Simulation summary

When an O atom (neighbours Ga at 1.94 Å (which has 5 O), Ga at 1.99 Å (5 O), In at 2.24 Å (5 O), In at 2.30 Å (6 O); 1.74 Å from the defect) at an O vacancy (charge +2; the missing O was bonded to 3 Ga; nearest metals Ga at 1.7 Å, Ga at 2.1 Å, Ga at 2.7 Å, Ga at 2.7 Å and In at 3.3 Å) in InGaZnO4 (amorphous, quench rate = 3 K/ps) is calculated with r2SCAN (remark: not checked against measurements; a learned potential made the glass; includes a lasting rearrangement of the glass; without the cell's charged background, about 0.2 eV higher per unit of positive charge; with the core hole its sign may differ), the initial-state O 1s core-level binding energy shift relative to the O average in the defect-free film is 0.13 eV and the initial-state chemical shift of the O 1s XPS binding energy from the same atom's defect-free value is 0.61 eV.
When a Ga atom (bonded to 5 O; 3.75 Å from the defect) at an O vacancy holding one H (charge -1; as H on metal; the missing O was bonded to 1 In, 1 Ga and 1 Zn; nearest metals Ga at 1.7 Å, In at 2.1 Å, Zn at 2.5 Å, Ga at 2.9 Å and Ga at 3.1 Å) in amorphous In-Ga-Zn-O (In:Ga:Zn = 1:2:1) is calculated with LAK on r2SCAN geometries (remark: such values missed their lab check; a learned potential made the glass; it may ionize in a larger cell; metals trap two of the electrons, and in HSE06 such forms are almost never as stable as charge +1), the gallium-71 quadrupolar coupling C_Q is 7.2 MHz.
When the aqueous cleavage of the Si-O bond of Si(CH2SiH3)(OH)2-OSiH3 (a cluster model of a low-k film or a silane's monolayer) by HF with H3O⁺ (3 further explicit waters, etchant at 1 mol/L, its parts already together, associative path) is calculated with ωB97M-V/C-PCM//B3LYP-D4 (remark: this method missed its lab check), the G_rel of the 4th intermediate (adduct, 25 °C, separated reactants as reference) is 44.2 kJ/mol and the relative Gibbs energy of the post-reaction complex (25 °C, separated reactants as zero) is 7.9 kJ/mol.
We ran r2SCAN on interstitial O in Mo3Al (Pm-3n) (another low site, O next to 1 Al and 2 Mo, 1.41 Å from the nearest ideal Al site) (remark: rough, from a coarse k-mesh) and found that its relaxation volume is 9.5 Å³.
We ran TASK on r2SCAN geometries on Ga-substituted SiGe (F-43m, 1.56% Ga occupancy on the Si site, 3.7×10²⁰ cm⁻³) (ordered alloy, periodic array of neutral dopants, at the undoped r2SCAN lattice, no spin-orbit coupling) (remark: not checked against measurements) and found that its distance of the Fermi level below the top of the valence band when as many holes are added to the undoped host's rigid bands is 0.213 eV and its D(E_F) for rigid bands of the pure host at matched hole density is 2.7e+21 per eV per cm³.
We ran PBEsol (partly with r2SCAN force constants) + T-matrix and Boltzmann transport on Ta(B) in cubic boron nitride (BN) (F-43m) (neutral, 2 unpaired electrons, 1e20 defects/cm³) (remark: the same calculation in r2SCAN missed its lab check; leaves out scattering by the defect's spin or reorientation; rough, as a distortion around the defect is nearly unstable; the force constants are rough) and found that its mean phonon-defect scattering rate at 3 THz (force-constant perturbation only) is 460 ns⁻¹, its mean phonon-defect scattering rate at 4 THz (force-constant perturbation only) is 340 ns⁻¹, its mean phonon-defect scattering rate at 6 THz (force-constant perturbation only) is 58 ns⁻¹, its mean phonon-defect scattering rate at 8 THz (force-constant perturbation only) is 63 ns⁻¹, its mean phonon-defect scattering rate at 12 THz (force-constant perturbation only) is 130 ns⁻¹ and its mean phonon-defect scattering rate at 16 THz (force-constant perturbation only) is 140 ns⁻¹.
When the gas-phase reaction SiBr4 + CH3OH → SiBr3OCH3 + HBr is calculated with ωB97M-V//ωB97X-D3(BJ), the Δ_rH(298 K) is -37.3 kJ/mol, the free enthalpy of reaction Δ_rG at 100 °C and 1 bar is -37.6 kJ/mol, the free enthalpy of reaction Δ_rG at 200 °C and 1 bar is -37.5 kJ/mol, the free enthalpy of reaction Δ_rG at 300 °C and 1 bar is -37.6 kJ/mol and the free enthalpy of reaction Δ_rG at 400 °C and 1 bar is -37.7 kJ/mol.
We ran detailed balance with unit sticking on r2SCAN+rVV10//rev-vdW-DF2 on adsorbed CH3CCC(CH3)O on Al-terminated RuAl(100) (remark: the same calculation in rev-vdW-DF2 missed its lab check on binding energies) and found that its log10 of the desorption rate constant in s⁻¹ at 200 °C is -11.3, its log10 of the desorption rate constant in s⁻¹ at 300 °C is -6.0 and its log10 of the desorption rate constant in s⁻¹ at 400 °C is -2.3.